When monoclinic tungsten gallium selenide (WGaSe₄) in C2/m is calculated with PET-OMat-S+D3(BJ) (machine-learned potential), the volume is 21.2 Å³/atom.
When orthorhombic intermetallic Ta₄Pd in Fmmm is calculated with PET-OMat-S (machine-learned potential), the volume is 17.6 Å³/atom.
We ran r2SCAN on tetragonal intermetallic VRhNi₂ in P4/mmm and found that its volume is 11.8 Å³/atom.
When tetragonal SrHN in I4mm is calculated with HSE06, the volume is 14.3 Å³/atom.